First-principles data

amorphous Ga₂O₃ (a-Ga₂O₃), 14 non-hydroxyl O atoms (those within 4 Å of the defect) at interstitial H (charge +1; as a hydroxyl; nearest metals Ga at 2.3 Å, Ga at 2.4 Å, Ga at 2.7 Å, Ga at 2.7 Å and Ga at 3.0 Å) | r²SCAN (remark: not checked against measurements; a learned potential made the glass; without the cell's charged background, about 0.2 eV higher per unit of positive charge) | average initial-state O 1s core-level binding energy shift relative to the same atoms in the defect-free structure: 0.20 eV